DFT results

When Li interstitial at the (111) ISF in Ge in Fd-3m, #227 (charge q = +1, vs. its ground-state bulk site) is calculated with r2SCAN (VASP) (remark: not checked against measurements; the reference site may not be converged), the site energy ΔE for 6-fold Ge coordination, 0.0 Å from the central plane of the planar defect is 0.437 eV, the site energy ΔE for 6-fold Ge coordination, 1.6 Å from the central plane of the planar defect is -0.110 eV, the site energy ΔE for 2-fold Ge coordination, 1.6 Å from the central plane of the planar defect is 0.416 eV, the site energy ΔE for 4-fold Ge coordination, 4.5 Å from the central plane of the planar defect is -0.022 eV, the site energy ΔE for 4-fold Ge coordination, 5.3 Å from the central plane of the planar defect is -0.013 eV and the site energy ΔE for 6-fold Ge coordination, 13.1 Å from the central plane of the planar defect is 0.481 eV.